First-principles data

CaCu3O4 (Cmmm), -0.5% uniaxial strain along [010] | PBEsol+DMFT | largest lasting moment of a d shell in the paramagnet 0.470 μB | largest instantaneous moment of a d shell 0.911 μB | mass enhancement of the quasiparticles 3.596
CrB-type niobium monoboride, uniaxially strained by -1% along [100] | PBEsol+DMFT | largest lasting moment of a d shell in the paramagnet 0.021 μB | largest instantaneous moment of a d shell 1.682 μB | mass enhancement of the quasiparticles 1.068
FeAu2In (Pmmm) | PBEsol+DMFT | largest lasting moment of a d shell in the paramagnet 2.420 μB | largest instantaneous moment of a d shell 2.627 μB
CrSn2 (P6222) | PBEsol+DMFT | largest lasting moment of a d shell in the paramagnet 4.191 μB | largest instantaneous moment of a d shell 4.300 μB
CrNi (Pm-3m) | PBEsol+DMFT | largest lasting moment of a d shell in the paramagnet 3.323 μB | largest instantaneous moment of a d shell 3.616 μB
CaCo2Sn2 (I4/mmm) | PBEsol+DMFT | largest lasting moment of a d shell in the paramagnet 0.233 μB | largest instantaneous moment of a d shell 1.419 μB | mass enhancement of the quasiparticles 1.455
FeNi4Cd3 (P4/mmm) | PBEsol+DMFT | largest lasting moment of a d shell in the paramagnet 2.504 μB | largest instantaneous moment of a d shell 2.710 μB
C32H22CuN8O4S4 (P1) | PBEsol+DMFT | largest lasting moment of a d shell in the paramagnet 0.087 μB | largest instantaneous moment of a d shell 0.372 μB | mass enhancement of the quasiparticles 1.038
Sc4IrNi2Zn (R-3m), -1.5% uniaxial strain along [1-100] | PBEsol+DMFT | largest lasting moment of a d shell in the paramagnet 0.092 μB | largest instantaneous moment of a d shell 1.015 μB | mass enhancement of the quasiparticles 1.140
NbIr2Al (Fm-3m) | PBEsol+DMFT | largest lasting moment of a d shell in the paramagnet 0.163 μB | largest instantaneous moment of a d shell 1.672 μB | mass enhancement of the quasiparticles 1.044
La2Ir3NiP4 (P-4m2), under +3.6% shear between [110] and [001] | PBEsol+DMFT | largest lasting moment of a d shell in the paramagnet 0.110 μB | largest instantaneous moment of a d shell 0.994 μB
Mg2Co2Si (P4/mbm) | PBEsol+DMFT | largest lasting moment of a d shell in the paramagnet 0.164 μB | largest instantaneous moment of a d shell 1.314 μB | mass enhancement of the quasiparticles 1.342